Simulation summary

r2SCAN predicts that a thin film exposing the (100) face of SrAg2GaSi (approximately 9 Å thick, indexed in the ordered unit cell, with Au on the outermost Ag sites) has a density of states within about 0.2 eV of the Fermi level of 0.330 states/eV per atom.
sX-LDA gives a (10-10) film of Rb2NaRhBr6 (about 13 Å thick (on the ordered crystal's own axes)) a theoretical band gap of 3.03 eV.
BLYP predicts that the (101) face of Nb3IrPt2 [#123] (10.9-Å-thick slab) has a density of states within about 0.2 eV of the Fermi level of 0.918 states/eV per atom.
r²SCAN+D4 gives In2Ga5P4As3 [#8] a theoretical widest gap near the Fermi level of 1.198 eV and a theoretical gap between filled and empty levels of 1.198 eV.
OFR2 predicts that ScCu5 [#216] (remark: doubtful: it includes the strain energy of another functional's geometry) has a formation energy of -0.17 eV per atom.
EAM (force field) gives Pt10CuAg [#8] a transverse speed of sound in a polycrystal of 1.795 km/s and an elastic Debye temperature of 245.4 K.
r2SCAN predicts that the (001) face of Sc4OsCl4 [#15] (12.1-Å-thick slab) has an ionization potential of 3.37 eV.
HSE06 gives Fe5Al3 [#65] a theoretical band gap of 0.00 eV.
PBEsol+DMFT gives Cu2Cr3SbSe8 [#166] a largest lasting moment of a d shell in the paramagnet of 3.165 μB and a largest instantaneous moment of a d shell of 3.404 μB.
r2SCAN predicts that a neutral Sr vacancy in Sr2AgBi [#225] (cell size N_atoms = 32) has a mean outward shift of the defect site's first shell of neighbours of 0.099 Å and a largest shift of a host atom of 0.198 Å.
PBEsol predicts that Cd substituting for Sn in Ca3Ir4Sn4 [I-42m] (1 in 12) has a lattice constant a of 7.975 Å, a lattice constant c of 7.965 Å, a mean distance from the doped site to its 4 nearest neighbours of 2.696 Å and a change in volume per atom of 0.064 %.
r2SCAN gives the (110) surface of Fe3Co2 [P4/mmm] (4.0 Å film) (remark: doubtful) a spin polarisation near the Fermi level of -68.74 %.
r2SCAN gives a neutral Co vacancy (next to 3 Co and 7 Zn) in CaCo5Zn7 [#5] (cell size N_atoms = 26) a mean outward shift of the defect site's first shell of neighbours of -0.001 Å and a largest shift of a host atom of 0.089 Å.
HSE06 predicts that Ni substituting for Si in chalcopyrite ZnSiAs2 [I-42d] (1 in 10) has a theoretical widest gap near the Fermi level of 1.019 eV and a theoretical gap between filled and empty levels of 0.000 eV. As measured, undoped ZnSiAs2 (chalcopyrite, I-42d) has a band gap of 1.7 eV (300 K, direct).
HSE06 predicts that PrC3O6H3 [#160] has a theoretical gap between filled and empty levels of 5.085 eV and a largest spin moment on one atom of 1.896 μB.
PET-OMat-S (machine-learned potential) gives a Ge substitutional on Al (site 3 of 3) in In2Ga2Al3N7 [#8] (on 1 of 6 sublattice sites) a substitution energy of 3.00 eV.
r2SCAN predicts that a neutral Ca-on-Mg antisite (14-fold site) in CaMg8Al4 [C2/m] (26-atom cell) has a mean outward shift of the defect site's first shell of neighbours of 0.059 Å and a largest shift of a host atom of 0.114 Å.
r2SCAN gives a Hg substitutional on In in MgIn2Ga2 [#127] (on 1 of 12 sublattice sites) a lattice constant a of 7.324 Å, a lattice constant c of 4.088 Å, a mean distance from the doped site to its 6 nearest neighbours of 2.985 Å and a change in volume per atom of -0.646 %.
HSE06 gives a neutral Ta-on-W antisite defect (8-fold site) in TaW2Mo4 [#107] (35-atom cell, μ_i = μ_i(pure element)) (remark: doubtful: it includes the strain energy of another functional's geometry) a formation energy of -0.58 eV.
HSE06 gives a Pt substitutional on Au in Sr2Au2Bi [#127] (on 1 of 12 sublattice sites) (remark: doubtful: it includes the strain energy of another functional's geometry) a substitution energy of -0.23 eV.
PBEsol gives the (11-20) surface of Sc4Pt2AgZn [R-3m] (9.3 Å film) a density of states within about 0.2 eV of the Fermi level of 0.845 states/eV per atom.
PBEsol predicts that the (100) surface of CsRbOsO4 [I-4] (13.2 Å film) has an electron affinity of 3.43 eV.
MS-B86bl gives the (10-11) face of Ca4Pt3 [#166] (8.3-Å-thick slab) a density of states within about 0.2 eV of the Fermi level of 0.526 states/eV per atom.
PBEsol+DMFT gives a neutral Zr vacancy in ZrCoPt2 [#139] (cell size N_atoms = 36) a largest lasting moment of a d shell in the paramagnet of 1.555 μB and a largest instantaneous moment of a d shell of 1.845 μB.